formula, space group, method, result
InGaS₂, "I4/mcm, no. 140", r2SCAN, interband ε2 (0.5 eV) 8.0; interband ε2 (0.75 eV) 14; interband ε2 (1 eV) 8.6; interband ε2 (1.25 eV) 5.3; interband ε2 (1.5 eV) 3.8; interband ε2 (2 eV) 2.5
HfIrCuIn, "F4̄3m, no. 216", r2SCAN, interband ε2 (3 eV) 19; interband ε2 (5 eV) 17